First-principles data

compound, space group, system, lab value, method, remark, result
trigonal Cu4Co3Hf3, P3m1, -, -, DFT-PBEsol, -, net spin moment 0.5 μB/atom
rhombohedral IrY6O12, R-3, +3% strain applied along the [0001] axis, -, DFT-PBEsol, -, largest atomic spin magnetic moment 1.551 μB; E_strain 6.527 meV atom⁻¹; applied uniaxial stress (σ > 0 for tension) 5.226 GPa
trigonal Zn5CaAs4, P-3m1, -, -, DFT (r2SCAN), -, mass density 5.640 g/cm3; average nearest-neighbor distance ⟨dNN⟩ 2.588 Å; a-axis length 4.076 Å; length of lattice vector c 13.64 Å; mean first-shell distance ⟨R⟩ for the Zn site 2.606 Å
tetragonal Co6VGe, P4/mmm, "(001) in-plane biaxial strain of -1.5%, no out-of-plane cell relaxation", -, DFT (LDA), -, electronic density of states near the Fermi level (within about 0.2 eV) 1.418 states/eV per atom; DOS spin polarization near EF -6.45 %; largest atomic spin magnetic moment 1.037 μB
trigonal ScSiSe3, P-31m, -, -, r2SCAN+D3(BJ), doubtful, conduction-band effective mass 0.93 mₑ
orthorhombic Co3Al2NiPt4, Amm2, -, -, hybrid DFT (HSE06), -, theoretical band gap 0.0 eV
Ba3CaSn2O8, P-3m1, -, -, MACE-MPA-0 (machine-learned potential), -, lowest optical phonon frequency at Γ (imaginary shown as negative) -110.2 cm⁻¹
OsS2Br12, C2/m, -, -, hybrid DFT (HSE06), -, theoretical band gap 1.3 eV
tetragonal VCu2NaS4, P-42m, -, -, MACE-MPA-0 (machine-learned potential), -, elastic stiffness coefficient c11 63.32 GPa; elastic stiffness coefficient c12 8.29 GPa; elastic stiffness coefficient c13 9.38 GPa; elastic stiffness coefficient c33 36.71 GPa; elastic stiffness coefficient c44 -1.14 GPa
RuCo5, Cmmm, -, -, DFT (r2SCAN), doubtful: it includes the strain energy of another functional's geometry, formation energy 0.1 eV atom⁻¹
trigonal BiMnRbCl6, P312, fixed CsMnBiCl6 cell, -, r2SCAN0, -, theoretical band gap 5.7 eV
orthorhombic CuIrS4, Cmmm, -, -, DFT-PBEsol, without LO-TO splitting, highest Γ-point phonon frequency 421 cm⁻¹
monoclinic Mg5S2SeTe2, C2/m, -, -, DFT-PBEsol, -, theoretical lowest direct bandgap 0.822 eV
rhombohedral trimethylamine borane, R3m, -, -, HSE06+D3(BJ), -, theoretical band gap 8.0 eV
trigonal Bi2Hg, P-3m1, -, -, DFT (r2SCAN), doubtful: it relaxed to a cell whose proportions differ from the given one's by over 8%, bulk modulus K 19 GPa
tetragonal carbon disulphide, P42/mnm, under 4.5 GPa, -, r2SCAN+D3(BJ), -, volume per atom 20 Å³ per atom
ScAgNiGa, P-3m1, -, -, hybrid DFT (HSE06), -, theoretical band gap 0.0 eV
rhombohedral ZnRh3Ca2, R-3m, -, -, DFT (LDA), -, electronic density of states near the Fermi level (within about 0.2 eV) 0.889 states/eV per atom
trigonal Al3Ga5Se7S, P3m1, under 2 GPa, -, HSE06+D3, -, relative volume change -6.712 %
monoclinic FePTe4, C2/m, -, -, SevenNet-0 (machine-learned potential), doubtful: it includes the strain energy of another functional's geometry, formation energy 0.0 eV atom⁻¹
3R graphite (carbon), -, -, "C (diamond, Fd-3m): refractive index 2.417 (white light)", DFT (LDA), -, R at 589 nm 28.27 %; n at 589 nm 2.603; imaginary refractive index (589 nm) 1.238; n at 193 nm 0.916; imaginary refractive index (193 nm) 0.464
monoclinic In2CuSn2, C2/m, -, -, PET-OMat-S (machine-learned potential), -, G_VRH 17.21 GPa; Young's modulus E in the Hill approximation 46.36 GPa; ν (Hill average) 0.347; polycrystalline longitudinal sound velocity 3.174 km s⁻¹; transverse acoustic velocity vT in polycrystalline form 1.538 km s⁻¹; Debye characteristic temperature from elastic data 177.9 K
EuGe2-type barium disilicide, -, +1.5% (11-20) biaxial strain, -, MS1, -, electronic density of states near the Fermi level (within about 0.2 eV) 0.198 states/eV per atom; mean Fermi velocity ⟨vF⟩ 5.517 10⁵ m/s; E_strain 3.856 meV atom⁻¹; average in-plane stress (tensile positive) 1.694 GPa
tetragonal Hf2La2O5Se2, I4/mmm, -0.75% (001) biaxial strain, -, SevenNet-0 (machine-learned potential), -, volume per atom 18 Å³ per atom